Computed values

With MACE-MPA-0+D3(BJ) (machine-learned potential), we obtain for Cd3In2GaP3Se3 in Cm (remark: without LO-TO splitting) a highest-frequency Γ mode without LO–TO splitting of 330 cm^-1.